Simulation summary

OFR2 predicts that orthorhombic AlGaB<sub>2</sub>Sb<sub>4</sub> (Amm2, no. 38) has an average volume per atom of 23.2 A^3/atom.

r2SCAN gives orthorhombic MgAuCsTe<sub>2</sub> (Cmme, no. 67) (-3% biaxial strain parallel to (010)) an E(ε) − E(0) of 6.034 meV/atom and an average in-plane stress (tensile positive) of -0.917 GPa.

r2SCAN predicts that tetragonal Sn<sub>2</sub>AgMgSr (I-4m2, no. 119) (-3% strain applied along the [001] axis) has an average DOS within approximately ±0.2 eV of the Fermi level of 0.220 states/eV per atom and a σ<sub>uniaxial</sub> (tensile > 0) of -2.419 GPa.

evGW0@r2SCAN gives tetragonal RbCsGeBr<sub>4</sub> (I4mm, no. 107) a calculated E<sub>g</sub>^dir of 2.447 eV.

AM05 predicts that orthorhombic SnNi<sub>2</sub>Y<sub>2</sub> (Immm, no. 71) has a formation energy from the elements of -0.60 eV per atom.

r2SCAN predicts that orthorhombic AlInCaS<sub>4</sub> (Cmcm, no. 63) has a calculated E<sub>g</sub>^dir of 1.922 eV.

SG4 predicts that rhombohedral Sn<sub>2</sub>NaAgCl<sub>6</sub> (R3, no. 146) (remark: doubtful) has a relative permittivity ε<sub>r</sub> (electronic contribution, averaged over directions) of 3.552, a static refractive index n(0) averaged over directions of 1.885 and a birefringence (n<sub>e</sub> − n<sub>o</sub>) of -0.043.

r2SCAN gives orthorhombic CuK<sub>3</sub>O<sub>2</sub> (Ibam, no. 72) a lowest zone-center optical phonon frequency (negative if imaginary) of 24.48 cm^-1.

AK13 predicts that rhombohedral Al<sub>4</sub>InP<sub>3</sub>Sb<sub>2</sub> (R3m, no. 160) has an effective mass of electrons of 0.29 mₑ.

PBEsol predicts that tetragonal SnCuLiMgS<sub>4</sub> (I-4, no. 82) (+2% biaxial strain parallel to (001)) has an average volume per atom of 21.2 A^3/atom.

PBEsol predicts that tetragonal Ga<sub>2</sub>Co<sub>3</sub>MnW<sub>2</sub> (I4mm, no. 107) has an average volume per atom of 12.2 A^3/atom.

SevenNet-l3i5 (machine-learned potential) predicts that CaMnF6 (R-3) (+1.5% biaxial strain in the (0001) plane, other dimensions held) has a lowest zone-center optical phonon frequency (negative if imaginary) of 31.29 cm^-1.

HSE06 predicts that cubic TaRbF<sub>3</sub> (Pm-3m, no. 221) (remark: doubtful: the cells may be in different spin or electronic states, so their differences needn't come from the stated change) has a calculated electronic band gap of 0.00 eV.

r2SCAN+rVV10 gives tetragonal ZnMgO<sub>2</sub> (P-4m2, no. 115) a formation energy from the elements of -2.26 eV per atom.

HISS predicts that orthorhombic Ga<sub>3</sub>AlC<sub>2</sub>O<sub>2</sub> (Fmm2, no. 42) has an effective mass of electrons of 0.27 mₑ.

r2SCAN predicts that trigonal RuLiF<sub>6</sub> (P312, no. 149) (+2% biaxial strain parallel to (11-20)) (remark: without LO-TO splitting) has a highest-frequency Γ mode without LO–TO splitting of 650 cm^-1.

r2SCAN gives cubic GaGd<sub>3</sub>O (Pm-3m, no. 221) (remark: not the ground state) an incompressibility of 79 GPa.

PBEsol gives cubic W<sub>2</sub>AlTa (Fm-3m, no. 225) an average volume per atom of 15.9 A^3/atom.

r2SCAN-L predicts that Hf2ZrAg (P4/mmm) has an average DOS within approximately ±0.2 eV of the Fermi level of 0.805 states/eV per atom and an average electron speed at the Fermi level of 2.861 10⁵ m/s.

r2SCAN gives Pb3Ge2Si (Imm2) a mass density of 7.101 g/cm^3, a mean NN distance of 2.568 Å, an a-axis length of 4.451 Å, a unit cell dimension b of 13.21 Å, a length of lattice vector c of 6.322 Å and an average Pb-site bond length (4 nearest neighbors) of 2.825 Å.

r2SCAN predicts that orthorhombic Ga<sub>2</sub>In<sub>2</sub>N<sub>3</sub>As (Pmm2, no. 25) has a mass density of 6.354 g/cm^3, a mean NN distance of 2.099 Å, an a-axis length of 3.479 Å, a unit cell dimension b of 3.609 Å, a length of lattice vector c of 10.12 Å and a mean first-shell distance ⟨R⟩ for the Ga site of 2.019 Å.

r2SCAN+rVV10 predicts that tetragonal Pb<sub>2</sub>SeS (P4mm, no. 99) has a mass density of 7.877 g/cm^3, a mean NN distance of 2.952 Å, an a-axis length of 4.270 Å, a length of lattice vector c of 6.077 Å and an average Pb-site bond length (3 nearest neighbors) of 2.997 Å.

r2SCAN gives cubic Ca<sub>3</sub>SrO<sub>4</sub> (Pm-3m, no. 221) a formation energy from the elements of -3.12 eV per atom.

r2SCAN predicts that tetragonal Mn<sub>3</sub>Al<sub>2</sub>Hf (P4/mmm, no. 123) (shear strain of +1.8% between the [100] and [001] directions) has an average DOS within approximately ±0.2 eV of the Fermi level of 0.621 states/eV per atom, a DOS spin polarization near E<sub>F</sub> of -31.72 %, a maximum local spin moment of 3.464 μB, an E(ε) − E(0) of 1.692 meV/atom and a tangential stress of 1.976 GPa.